WC run on Ag2As2S7 (space group C2/m, no. 12) finished: density of states within about 0.4 eV of the Fermi level = 0.712 states/eV per atom
HSE06 run on Ti8SnGeN4O2 (space group Imm2, no. 44), biaxial ε∥ = -1.2%, (001) plane finished: density of states within about 0.4 eV of the Fermi level = 0.389 states/eV per atom
MS1 run on NbIrSi (space group Pnma, no. 62) finished: density of states within about 0.4 eV of the Fermi level = 0.336 states/eV per atom
HISS run on RhCo3Ni (space group Imm2, no. 44) finished: density of states within about 0.4 eV of the Fermi level = 0.309 states/eV per atom, largest spin moment on one atom = 2.300 μB
PBEsol run on MgMnRu2 (space group R-3m, no. 166), biaxial ε∥ = +1.5%, (0001) plane finished: density of states within about 0.4 eV of the Fermi level = 1.116 states/eV per atom, largest spin moment on one atom = 2.430 μB, energy relative to the unstrained cell = 6.792 meV/atom, mean in-plane stress, positive in tension = 5.382 GPa
r2SCAN run on Pt9LiAg2 (space group P-3m1, no. 164), biaxial ε∥ = +0.8%, (0001) plane finished: density of states within about 0.4 eV of the Fermi level = 0.745 states/eV per atom, energy relative to the unstrained cell = 1.888 meV/atom, mean in-plane stress, positive in tension = 2.571 GPa
PBEsol run on V4Ru8Ga3Si (space group Pmmm, no. 47) finished: density of states within about 0.4 eV of the Fermi level = 0.560 states/eV per atom
LDA+SOC run on Zr2FeIn3 (space group P63/mmc) (remark: not the ground state) finished: density of states within about 0.4 eV of the Fermi level = 1.125 states/eV per atom, largest orbital moment on one atom, in size = 0.107 μB